Simulation summary

At the DFT-PBEsol level, a RuRh₃Co₂(112̄0) slab in P3m1, #156 (film thickness 7.9 Å) shows a vacuum work function of 4.59 eV.
According to DFT (r2SCAN), the (0001) surface of Mg6Ir2Rh in P-3m1 (8.4 Å film) has a vacuum work function of 3.23 eV.
According to DFT-PBEsol, a Co₈Ga(001) slab in I4/mmm, #139 (film thickness 5.2 Å) has a vacuum work function of 4.78 eV.
According to r2SCAN+rVV10, a sheet of W2SeTe3 in Pm (4 layers) (remark: doubtful) has a vacuum work function of 4.49 eV.
At the DFT-PBEsol level, the (100) surface of YNiZnSi2 in I-4m2 (5.9 Å film) shows a vacuum work function of 4.37 eV.
At the hybrid DFT (HSE06) level, an YSc₂Al₆(101̄0) slab in P6/mmm, #191 (film thickness 13.4 Å) shows a vacuum work function of 4.46 eV.
According to PBEsol+U, a V₂MoO₆(001) slab in P4₂/mnm, #136 (film thickness 16.5 Å) has a vacuum work function of 4.18 eV.
According to DFT (r2SCAN), a PdCuSn₂(112̄0) slab in P3̄m1, #164 (film thickness 8.2 Å) has a vacuum work function of 4.49 eV.
At the DFT-PBEsol level, an Au₂Cu(010) slab in Pnma, #62 (film thickness 8.0 Å) shows a vacuum work function of 4.96 eV.
According to DFT (r2SCAN), a Mg₃La₄Y(110) slab in P4/mmm, #123 (film thickness 5.4 Å) has a vacuum work function of 3.24 eV.
At the hybrid DFT (HSE06) level, a Sr₃IrN₃(0001) slab in P6₃/m, #176 (film thickness 7.9 Å) shows a vacuum work function of 2.93 eV.
According to r2SCAN+rVV10, a Ta₇Mo(100) slab in I4/mmm, #139 (film thickness 6.9 Å) has a vacuum work function of 4.94 eV.
At the hybrid DFT (HSE06) level, an AuCu(110) slab in Pm3̄m, #221 (film thickness 6.5 Å) shows a vacuum work function of 4.81 eV.
At the BEEF-vdW level, a Ti₃V₂N₄(001) slab in C2/m, #12 (film thickness 12.4 Å) shows a vacuum work function of 4.05 eV.
According to DFT (r2SCAN), a (001)-oriented film of AuBi (thickness ~12 Å, Ag replacing the outermost Au atoms) (remark: doubtful) has a vacuum work function of 4.43 eV.
At the hybrid DFT (HSE06) level, a V₂W(101̄0) slab in P3̄m1, #164 (film thickness 7.3 Å) shows a vacuum work function of 3.87 eV.
According to DFT-PBEsol, the (11-20) surface of AgInSe2 in R-3m (5.9 Å film) has a vacuum work function of 4.81 eV.
At the DFT (LDA) level, a Cr₂AgS₄(001) slab in C2/m, #12 (film thickness 15.8 Å) shows a vacuum work function of 5.23 eV.
At the PBEsol+D3(BJ) level, a Mg₅Zn₄Al₄(101) slab in I4/m, #87 (film thickness 11.3 Å) shows a vacuum work function of 3.90 eV.
At the WC level, a SnGe₃(100) slab in P2/m, #10 (20.5 Å film with H-terminated surfaces) (remark: doubtful: a label or description may not fit the structure that was computed) shows a vacuum work function of 4.19 eV.
According to HISS, a Nb₄Sn₃(101) slab in I4/mmm, #139 (film thickness 10.6 Å) has a vacuum work function of 3.65 eV.
At the r2SCAN+rVV10 level, the (100) surface of LaCo2AsN in Cmcm (7.5 Å film) shows a vacuum work function of 3.67 eV.
At the DFT (r2SCAN) level, the (100) surface of LaAg2Si2 in I4/mmm (8.5 Å film) shows a vacuum work function of 3.80 eV.
At the hybrid DFT (HSE06) level, a MnFe₂Ni(100) slab in I4/mmm, #139 (film thickness 6.9 Å) (remark: doubtful) shows a vacuum work function of 4.20 eV.